Calculated properties

crystal, symmetry, system, functional, work function [eV]
intermetallic ZrGa₂Al(100), I4/mmm, -, DFT-r2SCAN, 4.05
Ba2Pd3PtTl2In2, P-4m2, (112) surface, DFT-r2SCAN, 3.45
Heusler Co₂HfAl(221), -, -, DFT-r2SCAN, 3.70
scandium molybdenum boride ScMo₃B₈, Fmmm, (021) surface plane, DFT-r2SCAN, 4.53
hafnium titanium nitride HfTi₂N₃, Pnma, (203) surface plane, DFT-r2SCAN, 2.47
Ti3Cr2Ge3, P63/mcm, (10-10) surface, DFT-r2SCAN, 4.93
NbWB, Fmmm, (131) surface, DFT-r2SCAN, 4.51
CuBe2, Fd-3m, (210) surface, DFT-r2SCAN, 4.61
LaO, P-3m1, (01-11) surface, r2SCAN+rVV10, 2.61
intermetallic Nb₃ReOs(11-26), R-3m, -, DFT-r2SCAN, 3.87
VReSi4, P21/m, (100) surface, DFT-r2SCAN, 5.04
TbFeSi, P4/nmm, (001) surface, DFT-r2SCAN, 2.47
ordered NiGe₀.₁₂₅Si₀.₈₇₅(001), P-1, nonmagnetic calculation, DFT-r2SCAN, 4.80
Heusler Ni₂HfGa(311), -, nonmagnetic calculation, DFT-r2SCAN, 4.29
hafnium nitride Hf₁₁N₁₅, C2/m, (10-3) surface plane, DFT-r2SCAN, 5.08
Fe3Al2Si4, Cmcm, "(150) surface, no spin", DFT-r2SCAN, 4.76
intermetallic Y₃IrPd₃(4-3-11), R-3, -, DFT-r2SCAN, 3.47
gold aluminum oxide Au₂Al₃O₆, P-62m, (0001) surface plane, DFT-r2SCAN, 5.80
intermetallic AuAl(210), Pnma, -, DFT (LDA), 4.77
intermetallic Pd₂CuAg(110), P4/mmm, -, r2SCAN+rVV10, 4.92
AgMoO3, Pm-3m, (210) surface, DFT-r2SCAN, 4.70
Ba2ScGaSnO3, P4/nmm, (100) surface, DFT-r2SCAN, 2.56
intermetallic Ag₃Au₆Zn(20-1), P2₁/m, -, DFT-r2SCAN, 4.61
iridium telluride IrTe, P-3m1, (0001) surface plane, r2SCAN+D4, 4.11